Calculations on a surface Cu atom (bonded to H and 9 Cu, and to Si of the adsorbate; 0.1 Å above the adsorbate-free surface's top heavy atom; one of 2 alike) beside intact adsorbed SiH2(NHtBu)2 on bare Cu(111) slab (coverage 0.67 per nm²) with r²SCAN ΔSCF on r²SCAN+rVV10 geometries (remark: its lab check passed, but had no case like this) yield a Cu 2p3/2 core-level binding energy (CLBE, Fermi-level reference, aligned to one measured peak) of 933.28 eV, a Cu 2p3/2 BE shift from the substrate signal of 0.48 eV, a Cu 2p3/2 core-level shift excluding final-state screening, relative to the same line of the substrate of 0.64 eV and a final-state (screening) contribution to the Cu 2p3/2 binding energy shift from the substrate line of -0.16 eV.